DFT results

| Crystal | Space group | Method | Computed bandgap [eV] |
|---|---|---|---|
| KHCl₂ | P2₁/m | rev-vdW-DF2 | 5.16 |